First-principles data

- WIrO$_6$ (P4/mmm, no. 123), +2.4% uniaxial strain along [001]: PET-OMat-S (machine-learned potential) volume 14 Å3/atom
- ordered CdS$_{0.25}$Se$_{0.5}$Te$_{0.25}$ (Pmm2, no. 25), +2% uniaxial strain along [010], other dimensions held: optB88-vdW strain energy E$_s$ 2.606 meV per atom, uniaxial normal stress (compression negative) 1.355 GPa
- Cr$_2$V$_3$O$_9$ (Cc, no. 9): PBE+U maximum atom-resolved spin moment 3.710 Bohr magnetons
- Bi$_2$O$_2$S (I4/mmm, no. 139): PET-OMat-S (machine-learned potential) volume 18 Å3/atom
- HfZrMo2N4 (Pmm2), -1% biaxial strain in the (001) plane: PBEsol D(E) averaged from about 0.2 eV below to about 0.2 eV above E$_F$ 0.309 states/eV per atom, strain energy E$_s$ 4.386 meV per atom, mean in-plane stress (negative in compression) -6.634 GPa
- Li$_3$RuCo$_2$O$_6$ (C2/m, no. 12): PBE+U cell length a 5.206 angstrom, b 8.998 angstrom, c 5.129 angstrom, cell angle beta (conventional cell) 110.0 deg
- Pb$_3$HfSn$_2$O$_9$ (Cmmm, no. 65), at 6 GPa: r2SCAN (remark: doubtful) electron effective mass m* 0.31 m₀
- Hg2Sn2S3Te (Pmmm): PET-OMat-S (machine-learned potential) E$_f$ -0.2 eV per atom
- In2MnFeO6 (P-6m2), +3.38% shear strain between [0001] and [1-100]: PBEsol magnetic moment 0.9 μ_B/atom
- cubic perovskite RbZnF3 (Pm-3m), +1% biaxial strain in the (111) plane: PBE electron effective mass m* 0.42 m₀
- NbMo3S8 (Pmm2), +2.4% biaxial strain in the (010) plane: PBE+D3(BJ) volume 18 Å3/atom
- 1T-TaS$_2$: LDA D(E) averaged from about 0.2 eV below to about 0.2 eV above E$_F$ 0.473 states/eV per atom, Fermi-surface average of v$_F$ 5.537 10⁵ m/s